DFT results

crystal	symmetry	functional	result
Sc₂Ni₃PtGa₂	P3m1	r²SCAN	interband contribution to ε_2 at 0.5 eV 85; interband contribution to ε_2 at 0.75 eV 36; interband contribution to ε_2 at 1 eV 22; interband contribution to ε_2 at 1.25 eV 22; interband contribution to ε_2 at 1.5 eV 22; interband contribution to ε_2 at 2 eV 14
V2MoPt	P4/mmm	r²SCAN	interband contribution to ε_2 at 0.5 eV 119; interband contribution to ε_2 at 0.75 eV 66; interband contribution to ε_2 at 1 eV 45; interband contribution to ε_2 at 1.25 eV 63; interband contribution to ε_2 at 1.5 eV 51; interband contribution to ε_2 at 2 eV 34
CaAlSn₂	I4/mmm	r²SCAN	interband contribution to ε_2 at 3 eV 17; interband contribution to ε_2 at 5 eV 5.1
La₂Ir₂Ge₂C	C2/m	r²SCAN	interband contribution to ε_2 at 0.5 eV 24; interband contribution to ε_2 at 0.75 eV 19; interband contribution to ε_2 at 1 eV 18; interband contribution to ε_2 at 1.25 eV 20; interband contribution to ε_2 at 1.5 eV 21; interband contribution to ε_2 at 2 eV 17
Pd₆Si	Cmcm	r²SCAN	interband contribution to ε_2 at 0.5 eV 88; interband contribution to ε_2 at 0.75 eV 62; interband contribution to ε_2 at 1 eV 44; interband contribution to ε_2 at 1.25 eV 37; interband contribution to ε_2 at 1.5 eV 30; interband contribution to ε_2 at 2 eV 20
EuPdTeO₆	P312	r²SCAN	interband contribution to ε_2 at 3 eV 2.4; interband contribution to ε_2 at 5 eV 4.9
ScRh₂PtB	P4/mmm	r²SCAN	interband contribution to ε_2 at 0.5 eV 13; interband contribution to ε_2 at 0.75 eV 16; interband contribution to ε_2 at 1 eV 21; interband contribution to ε_2 at 1.25 eV 33; interband contribution to ε_2 at 1.5 eV 34; interband contribution to ε_2 at 2 eV 27
Ta₃Pt₂N	P4₁32	r²SCAN	interband contribution to ε_2 at 0.5 eV 132; interband contribution to ε_2 at 0.75 eV 86; interband contribution to ε_2 at 1 eV 54; interband contribution to ε_2 at 1.25 eV 26; interband contribution to ε_2 at 1.5 eV 25; interband contribution to ε_2 at 2 eV 21
La4Ni3Ge	Pmm2	r²SCAN	interband contribution to ε_2 at 0.5 eV 62; interband contribution to ε_2 at 0.75 eV 44; interband contribution to ε_2 at 1 eV 31; interband contribution to ε_2 at 1.25 eV 27; interband contribution to ε_2 at 1.5 eV 24; interband contribution to ε_2 at 2 eV 22
KSn2I6	C2/m	r²SCAN+rVV10	interband contribution to ε_2 at 0.5 eV 0.00; interband contribution to ε_2 at 0.75 eV 0.00; interband contribution to ε_2 at 1 eV 0.06; interband contribution to ε_2 at 1.25 eV 0.38; interband contribution to ε_2 at 1.5 eV 0.81; interband contribution to ε_2 at 2 eV 0.86
Sc₃Co₂Cu	P4/mmm	r²SCAN	interband contribution to ε_2 at 3 eV 13; interband contribution to ε_2 at 5 eV 8.2
Sc₅Si₆	Cmmm	r²SCAN	interband contribution to ε_2 at 3 eV 14; interband contribution to ε_2 at 5 eV 11